Computed values

1. ordered Sn0.5Ge0.5S0.5Te0.5 (R3m, #160), Ge_{Sn}^0, 28-atom cell, from the pure elements: PET-OMat-S (machine-learned potential) (remark: doubtful: it includes the strain energy of another functional's geometry) E_f 0.38 eV
2. ilmenite-type manganese metastannate, Sn_{Mn}^0, 40-atom cell, from the pure elements: DFT (PBE) E_f 1.43 eV
3. titanium cadmium aluminum carbide Ti4CdAlC2 (P-6m2, #187), C_{Al}^0, 32-atom cell, from the pure elements: DFT (PBE) E_f 3.36 eV
4. intermetallic Na2MgSn (P63/mmc, #194), Vac_{Na}^0, under +1.5% of biaxial strain in the (0001) plane, 32-atom cell, from the pure elements: DFT (PBEsol) (remark: doubtful) E_f 0.83 eV
5. ordered Hg0.125Zn0.875S0.75Te0.25 (P3m1, #156), Vac_{Zn}^0 (site 1 of 7), 48-atom cell, from the pure elements: PET-OMAD-S (machine-learned potential) E_f 2.07 eV
6. iridium platinum palladium silicide IrPtPd2Si4 (Pm, #6), Vac_{Pd}^0 (next to 2 Pd, 2 Pt and 6 Si), 32-atom cell, from the pure elements: DFT (PBEsol) E_f 2.19 eV
7. Ti5Nb2N7 (C2/m), neutral Ti vacancy (site 1 of 3), 42-atom cell, from the pure elements: DFT (PBE) E_f 2.37 eV
8. platinum palladium silicide Pt3PdSi2 (Amm2, #38), Si_{Pd}^0 (site 1 of 2), 36-atom cell, from the pure elements: r2SCAN meta-GGA (remark: doubtful: it includes the strain energy of another functional's geometry) E_f 2.62 eV
9. ordered Mg0.4Zn0.6O (R3m, #160), Vac_{O}^0 (site 4 of 5), 30-atom cell, from the pure elements: DFT (PBE) E_f 4.21 eV
10. niobium, H_{i}^0, 32-atom cell, from the pure elements: DFT (PBEsol) (remark: doubtful: it includes the strain energy of another functional's geometry) E_f -0.57 eV
11. ordered TiPtGe0.75Si0.25 (Amm2, #38), Vac_{Ge}^0 (site 2 of 2), 24-atom cell, from the pure elements: r2SCAN meta-GGA (remark: doubtful: it includes the strain energy of another functional's geometry) E_f 3.91 eV
12. europium lead telluride EuPbTe2 (R-3m, #166), Pb_{Eu}^0, 28-atom cell, from the pure elements: DFT (PBE) E_f 2.49 eV